Simulation summary

We ran PBE+D3(BJ) on trigonal W2TiReS8 in P3m1 (uniaxially strained by -1% along [11-20]) and found that its energy relative to the unstrained cell is 1.032 meV/atom and its uniaxial stress, positive in tension is -1.661 GPa. When V3NO7 in R3m is calculated with PBE+U, the lattice constant a is 8.127 Å and the lattice constant c is 7.389 Å. We ran PW91 on bcc Ag (remark: doubtful) and found that its density of states within about 0.2 eV of the Fermi level is 0.278 states/eV per atom. In experiments on unstrained ZnAu (CsCl type, Pm-3m), the band gap is 0 eV (a metal, no gap). We ran DFT (PBE) on B2 ZnAu (lattice fixed to that of TiAu) and found that its calculated band gap is 0.0 eV. We ran DFT (PBEsol) on monoclinic C2Si3 in Cm (uniaxially strained by -2.4% along [100]) and found that its lattice constant a is 16.69 Å, its lattice constant b is 3.148 Å, its lattice constant c is 4.646 Å, its density is 3.051 g/cm³, its mean distance to the nearest neighbour is 1.824 Å and its shortest distance from C to its first shell of neighbours is 1.562 Å. We ran DFT (PBE) on orthorhombic TiO2 in C222_1 (remark: doubtful) and found that its lowest optical phonon at the zone centre (negative if imaginary) is 10.45 cm⁻¹. We ran DFT (PBE) on orthorhombic ordered InP0.5Sb0.5 in Pmm2 and found that its lattice constant a is 4.454 Å, its lattice constant b is 4.455 Å, its lattice constant c is 25.12 Å, its density is 5.095 g/cm³ and its mean distance to the nearest neighbour is 2.692 Å. We ran DFT-LDA on tetragonal ordered CdSe0.2Te0.8 in I-4 (remark: doubtful: it includes the strain energy of another functional's geometry) and found that its formation energy is -0.4 eV per atom.